DFT results

At the r2SCAN+rVV10 level, Te3S (space group P3_121, #152) (temperature: 300) shows a lattice thermal conductivity in its best direction at 300 K by the Boltzmann equation in r2SCAN of 1.77 W/(m K), a mean lattice thermal conductivity with one isotope of each element at 300 K by the Boltzmann equation in r2SCAN of 1.21 W/(m K), a share of the heat-carrying phonons' scattering that is by four-phonon collisions at 300 K by the Boltzmann equation in r2SCAN of 8.0 %, a free path beyond which half of the heat is carried at 300 K by the Boltzmann equation in r2SCAN of 22.5 nm, a lattice thermal conductivity along a at 300 K by the Boltzmann equation in r2SCAN of 0.92 W/(m K) and a lattice thermal conductivity along b at 300 K by the Boltzmann equation in r2SCAN of 0.92 W/(m K).
At the r2SCAN level, LaGeBO5 (space group P31) shows a lattice thermal conductivity in its best direction at 300 K by the Boltzmann equation in r2SCAN of 4.83 W/(m K) and a ratio of the lattice thermal conductivity to the linear expansion at 300 K in r2SCAN of 0.80 MW/m.
According to r2SCAN, La2BiTh2O3NTe (space group Pmm2) (temperature: 300) has a lattice thermal conductivity in its best direction at 300 K by the Boltzmann equation in r2SCAN of 7.89 W/(m K), a mean lattice thermal conductivity with one isotope of each element at 300 K by the Boltzmann equation in r2SCAN of 5.96 W/(m K), a share of the heat-carrying phonons' scattering that is by four-phonon collisions at 300 K by the Boltzmann equation in r2SCAN of 10.0 %, a free path beyond which half of the heat is carried at 300 K by the Boltzmann equation in r2SCAN of 23.0 nm, a lattice thermal conductivity along a at 300 K by the Boltzmann equation in r2SCAN of 7.86 W/(m K) and a lattice thermal conductivity along b at 300 K by the Boltzmann equation in r2SCAN of 7.89 W/(m K).
At the r2SCAN level, Sc7As3Se6 (space group P4/mmm, #123) (temperature: 300) (remark: without scattering by electrons) shows a lattice thermal conductivity in its best direction at 300 K by the Boltzmann equation in r2SCAN of 8.56 W/(m K), a mean lattice thermal conductivity with one isotope of each element at 300 K by the Boltzmann equation in r2SCAN of 6.83 W/(m K), a lattice thermal conductivity along a at 300 K by the Boltzmann equation in r2SCAN of 5.74 W/(m K), a lattice thermal conductivity along b at 300 K by the Boltzmann equation in r2SCAN of 5.74 W/(m K) and a lattice thermal conductivity along c at 300 K by the Boltzmann equation in r2SCAN of 8.56 W/(m K).
At the r2SCAN level, zinc metagermanate ilmenite (temperature: 300, grain: 20) shows a lattice thermal conductivity in its best direction at 300 K by the Boltzmann equation in r2SCAN of 11.28 W/(m K), a mean lattice thermal conductivity with one isotope of each element at 300 K by the Boltzmann equation in r2SCAN of 10.24 W/(m K), a share of the heat-carrying phonons' scattering that is by four-phonon collisions at 300 K by the Boltzmann equation in r2SCAN of 9.6 %, a free path beyond which half of the heat is carried at 300 K by the Boltzmann equation in r2SCAN of 49.4 nm, a lattice thermal conductivity along a at 300 K by the Boltzmann equation in r2SCAN of 11.28 W/(m K) and a lattice thermal conductivity along b at 300 K by the Boltzmann equation in r2SCAN of 11.28 W/(m K).
According to r2SCAN, Th3As4 (space group I-43d, #220) (temperature: 300) has a lattice thermal conductivity in its best direction at 300 K by the Boltzmann equation in r2SCAN of 3.30 W/(m K), a mean lattice thermal conductivity with one isotope of each element at 300 K by the Boltzmann equation in r2SCAN of 3.30 W/(m K), a share of the heat-carrying phonons' scattering that is by four-phonon collisions at 300 K by the Boltzmann equation in r2SCAN of 3.8 %, a free path beyond which half of the heat is carried at 300 K by the Boltzmann equation in r2SCAN of 29.3 nm, a lattice thermal conductivity along a at 300 K by the Boltzmann equation in r2SCAN of 3.30 W/(m K) and a lattice thermal conductivity along b at 300 K by the Boltzmann equation in r2SCAN of 3.30 W/(m K). As measured, it has a thermal conductivity of 5.44 W/(m K).
According to r2SCAN, IrPS (space group P213) (temperature: 300) has a lattice thermal conductivity in its best direction at 300 K by the Boltzmann equation in r2SCAN of 50.62 W/(m K), a mean lattice thermal conductivity with one isotope of each element at 300 K by the Boltzmann equation in r2SCAN of 51.68 W/(m K), a share of the heat-carrying phonons' scattering that is by four-phonon collisions at 300 K by the Boltzmann equation in r2SCAN of 2.1 %, a free path beyond which half of the heat is carried at 300 K by the Boltzmann equation in r2SCAN of 246.7 nm, a lattice thermal conductivity along a at 300 K by the Boltzmann equation in r2SCAN of 50.62 W/(m K) and a lattice thermal conductivity along b at 300 K by the Boltzmann equation in r2SCAN of 50.62 W/(m K).
According to r2SCAN+rVV10, Tl3AsS3 (space group P213) (temperature: 300) has a lattice thermal conductivity in its best direction at 300 K by the Boltzmann equation in r2SCAN of 0.40 W/(m K), a mean lattice thermal conductivity with one isotope of each element at 300 K by the Boltzmann equation in r2SCAN of 0.40 W/(m K), a share of the heat-carrying phonons' scattering that is by four-phonon collisions at 300 K by the Boltzmann equation in r2SCAN of 17.5 %, a free path beyond which half of the heat is carried at 300 K by the Boltzmann equation in r2SCAN of 7.3 nm, a lattice thermal conductivity along a at 300 K by the Boltzmann equation in r2SCAN of 0.40 W/(m K) and a lattice thermal conductivity along b at 300 K by the Boltzmann equation in r2SCAN of 0.40 W/(m K).
At the r2SCAN+rVV10 level, CuCdAuSiTe4 (space group I-4) (temperature: 300) shows a lattice thermal conductivity in its best direction at 300 K by the Boltzmann equation in r2SCAN of 0.54 W/(m K), a mean lattice thermal conductivity with one isotope of each element at 300 K by the Boltzmann equation in r2SCAN of 0.49 W/(m K), a share of the heat-carrying phonons' scattering that is by four-phonon collisions at 300 K by the Boltzmann equation in r2SCAN of 30.0 %, a free path beyond which half of the heat is carried at 300 K by the Boltzmann equation in r2SCAN of 4.6 nm, a lattice thermal conductivity along a at 300 K by the Boltzmann equation in r2SCAN of 0.54 W/(m K) and a lattice thermal conductivity along b at 300 K by the Boltzmann equation in r2SCAN of 0.54 W/(m K).
At the r2SCAN+rVV10 level, Pb8InCs5 (space group R-3m, #166) (temperature: 300) shows a lattice thermal conductivity in its best direction at 300 K by the Boltzmann equation in r2SCAN of 0.23 W/(m K), a mean lattice thermal conductivity with one isotope of each element at 300 K by the Boltzmann equation in r2SCAN of 0.21 W/(m K), a share of the heat-carrying phonons' scattering that is by four-phonon collisions at 300 K by the Boltzmann equation in r2SCAN of 16.6 %, a free path beyond which half of the heat is carried at 300 K by the Boltzmann equation in r2SCAN of 12.0 nm, a lattice thermal conductivity along a at 300 K by the Boltzmann equation in r2SCAN of 0.23 W/(m K) and a lattice thermal conductivity along b at 300 K by the Boltzmann equation in r2SCAN of 0.23 W/(m K).
At the r2SCAN level, hafnium oxide (space group Pmn2_1, #31) (temperature: 300, grain: 20) shows a lattice thermal conductivity in its best direction at 300 K by the Boltzmann equation in r2SCAN of 14.68 W/(m K), a mean lattice thermal conductivity with one isotope of each element at 300 K by the Boltzmann equation in r2SCAN of 13.18 W/(m K), a share of the heat-carrying phonons' scattering that is by four-phonon collisions at 300 K by the Boltzmann equation in r2SCAN of 4.0 %, a free path beyond which half of the heat is carried at 300 K by the Boltzmann equation in r2SCAN of 51.0 nm, a lattice thermal conductivity along a at 300 K by the Boltzmann equation in r2SCAN of 14.68 W/(m K) and a lattice thermal conductivity along b at 300 K by the Boltzmann equation in r2SCAN of 10.29 W/(m K). Experimentally, HfO2 (phase not stated) has a thermal conductivity of 1.14 W/(m K) (298 to 698 K).
According to r2SCAN, spinel zinc cobaltite (temperature: 300, grain: 1000) has a lattice thermal conductivity in its best direction at 300 K by the Boltzmann equation in r2SCAN of 57.82 W/(m K), a mean lattice thermal conductivity with one isotope of each element at 300 K by the Boltzmann equation in r2SCAN of 60.12 W/(m K), a share of the heat-carrying phonons' scattering that is by four-phonon collisions at 300 K by the Boltzmann equation in r2SCAN of 4.0 %, a free path beyond which half of the heat is carried at 300 K by the Boltzmann equation in r2SCAN of 217.7 nm, a lattice thermal conductivity along a at 300 K by the Boltzmann equation in r2SCAN of 57.82 W/(m K) and a lattice thermal conductivity along b at 300 K by the Boltzmann equation in r2SCAN of 57.82 W/(m K).